InGaZnO₄ in the amorphous state, O atom (bonded to 1 In, 1 Ga and 2 Zn; to 1 Ga and 2 Zn without the defect; 3.81 Å from the defect) at interstitial H (charge -1; as a hydroxyl; nearest metals Zn at 2.2 Å, Ga at 2.4 Å, Ga at 2.6 Å, In at 2.7 Å and Ga at 3.1 Å) by LAK on r2SCAN geometries (remark: such values missed their lab check; a learned potential made the glass; the structure isn't a minimum in HSE06; metals trap two of the electrons, and in HSE06 such forms are almost never as stable as charge +1; includes a lasting rearrangement of the glass) → ¹⁷O quadrupole coupling C_Q (eQV_zz/h) -4.09 MHz
Ga₂O₃ in the amorphous state, O atom (bonded to 3 Ga at 1.87 to 1.97 Å) (the highest in coupling of 3 such), defect-free, quenched sample 2 by r2SCAN with semicore states (remark: such values missed their lab check; a learned potential made the glass) → ¹⁷O quadrupole coupling C_Q (eQV_zz/h) 6.04 MHz